Simulation summary

SnSiCrO6 in R3
functional: rev-vdW-DF2
density of states N(E) averaged over approximately E_F ± 0.2 eV: 0.448 states/eV per atom
DOS spin polarization near E_F: 100 %
highest spin magnetic moment among all atomic sites: 2.036 μ_B

Sb2S2Te in I4/mmm, pressurized to 6 GPa
functional: LDA
remark: doubtful
density of states N(E) averaged over approximately E_F ± 0.2 eV: 0.122 states/eV per atom